Pt3BSi8P6 [P1], close pair / BEEF-vdW / calculated widest gap in the density of states around E_F 0.310 eV / calculated energy separation between the highest filled and lowest empty states 0.000 eV
tetragonal Zn6Cr [I4/mmm, #139], indium substituting for zinc (site 1 of 2), 1 in 24 / DFT (PBEsol) / energy of substitution 0.10 eV
tetragonal Pd3Sc2Y(110) surface [P4/mmm, #123], 9.4 Å film / BEEF-vdW / density of electronic states g(E) within roughly 0.2 eV on either side of the Fermi level 0.679 states/eV per atom
ScNb2Rh9 [P4/mmm], Pt substituting for Rh (site 4 of 4), 5.56% Pt / DFT (r2SCAN) / density of electronic states g(E) within roughly 0.4 eV on either side of the Fermi level 0.724 states/eV per atom
orthorhombic Sn5Nb [Pmma, #51] / SCAN / density of electronic states g(E) within roughly 0.4 eV on either side of the Fermi level 0.444 states/eV per atom
tetragonal Ru5Ti4Si [P4/mmm, #123] / DFT (r2SCAN) / density of electronic states g(E) within roughly 0.4 eV on either side of the Fermi level 0.211 states/eV per atom
Al2Ga2Mn3, (100)-oriented slab, about 8 Å thick (on the ordered crystal's own axes), with Tl for the outermost Al / DFT (PBEsol) / work function 4.32 eV
monoclinic ordered In0.5Al0.5P0.75As0.25 [Cm, #8], selenium substituting for arsenic, 1 in 4 / SG4 / calculated widest gap in the density of states around E_F 1.093 eV / calculated energy separation between the highest filled and lowest empty states 0.000 eV
orthorhombic Zn2MgTe3 [C2221, #20] / r²SCAN+rVV10+SOC (remark: doubtful: it includes the strain energy of another functional's geometry) / ΔE_f -0.67 eV/atom
La8Ag2Al [C2/m], (110) surface, 4.9 Å film / r²SCAN+SOC / work function 2.82 eV
Ir4Ni [C2/m] / DFT (PBEsol) / density of electronic states g(E) within roughly 0.4 eV on either side of the Fermi level 1.159 states/eV per atom
orthorhombic GaMnZr2Hf3Sb2 [Amm2, #38] / DFT (PBEsol) / atomic volume 20.5 A^3/atom
tetragonal NaPoSe2(110) surface [I41/amd, #141], 8.4 Å film / hybrid DFT (HSE06) / calculated E_g^dir 0.794 eV
Bi3InS6 [P21/m], (010) surface, 8.0 Å film / hybrid DFT (HSE06) / calculated E_g^dir 2.150 eV
tetragonal MoV8(100) surface [I4/mmm, #139], 17.9 Å film / HISS / calculated band-gap energy 0.00 eV
tetragonal ScMg7 [I4/mmm, #139] / DFT (r2SCAN) / unit-cell edge length a 4.506 Å / unit-cell parameter c 17.92 Å